DFT results

Formula & System & Functional & Remark & Result \\
\hline
the aqueous equilibrium [Ge(OH)5]⁻ + C2H4O2 ⇌ [Ge(C2H3O2)(OH)4]⁻ + H2O & ligand, in any protonation state: acetate & ωB97M-V/SMD//B3LYP-D4 with 12 explicit outer waters & not checked against measurements, and ωB97M-V/SMD's mean absolute error on binding constants is 1.8 log units & log K_eq at 25 °C 4.1; standard Gibbs free energy change for the reaction at 25 °C -23.4 kJ/mol \\
reaction [WO2F3(H2O)]⁻ + HF ⇌ [WOF4(OH)]⁻ + H2O in aqueous solution & - & DLPNO-CCSD(T)/CBS//B3LYP-D4 plus ωB97M-V/SMD solvation with no outer waters & not checked against measurements, and ωB97M-V/SMD's mean absolute error on binding constants is 8.1 log units & log K_eq at 25 °C -0.5 \\
aqueous equilibrium [VO(OH)3] + H3PO4 + H2O ⇌ [VO2(H2PO4)(H2O)3] & ligand, in any protonation state: phosphate & DLPNO-CCSD(T)/CBS//B3LYP-D4 plus ωB97M-V/SMD solvation with no outer waters & not checked against measurements, and ωB97M-V/SMD's mean absolute error on binding constants is 8.1 log units; a large T1 diagnostic & log K_eq at 25 °C 4.2 \\
reaction [VO2(OH)2]⁻ + C2H4O2 ⇌ [VO2(C2H3O2)(OH)]⁻ + H2O in aqueous solution & ligand, in any protonation state: acetate & DLPNO-CCSD(T)/CBS//B3LYP-D4 plus ωB97M-V/SMD solvation with no outer waters & not checked against measurements, and ωB97M-V/SMD's mean absolute error on binding constants is 8.1 log units; a large T1 diagnostic & log K_eq at 25 °C 1.2 \\
the aqueous equilibrium [Sn(OH)6]²⁻ + HF ⇌ [SnF(OH)5]²⁻ + H2O & - & LC-ωPBE-D3(BJ)/SMD//B3LYP-D4 with no outer waters & not checked against measurements, and ωB97M-V/SMD's mean absolute error on binding constants is 8.1 log units & log K_eq at 25 °C 11.7 \\
reaction [VO2(OH)2]⁻ + H2O2 ⇌ [VO(O2)(OH)2]⁻ + H2O in aqueous solution & ligand, in any protonation state: peroxide & ωB97M-V/SMD//B3LYP-D4 with 12 explicit outer waters & not checked against measurements, and ωB97M-V/SMD's mean absolute error on binding constants is 1.8 log units & log K_eq at 25 °C 4.1; standard Gibbs free energy change for the reaction at 25 °C -23.3 kJ/mol \\
aqueous conversion of [WO4]²⁻ to [WO2(C3H2O4)(OH)2]²⁻ by uptake of one neutral C3H4O4 molecule & ligand, in any protonation state: malonate & ωB97M-V/C-PCM//B3LYP-D4 with no outer waters & not checked against measurements, and ωB97M-V/SMD's mean absolute error on binding constants is 8.1 log units & log K_eq at 25 °C 12.8 \\
the aqueous equilibrium [Ge(OH)5]⁻ + H4SiO4 ⇌ [Ge(H3SiO4)(OH)4]⁻ + H2O & ligand, in any protonation state: silicate & ωB97M-V/SMD//B3LYP-D4 with no outer waters & not checked against measurements, and ωB97M-V/SMD's mean absolute error on binding constants is 8.1 log units & log K_eq at 25 °C 3.0; standard Gibbs free energy change for the reaction at 25 °C -16.9 kJ/mol \\